DFT results

ZrNbMoIr [F4̄3m, #216] by r²SCAN -> formation energy -0.49 eV per atom
Na₂CuScF₇ [Pnma, #62] by r²SCAN -> nearest neighbours (Cu–F) 1.87 Å, nearest neighbours (Sc–F) 2.00 Å, nearest neighbours (Na–F) 2.27 Å
CrTaO4 [I41md] by r2SCAN+U -> sizes of spin moments (with spin-orbit coupling, Cr) 2.44 μB
SrAg₂GaS₄ [I4̄2m, #121] by r²SCAN -> mean Bader charge (Ag) 0.46 e, mean Bader charge (Sr) 1.58 e, mean Bader charge (Ga) 1.30 e, mean Bader charge (S) -0.95 e